First-principles data

According to HSE06, Ag(Ti) in TiW7 [P-4m2, tetragonal] (1 of 4 replaced) has an electronic DOS in a window of about ±0.4 eV centered on the Fermi energy of 0.499 states/eV per atom.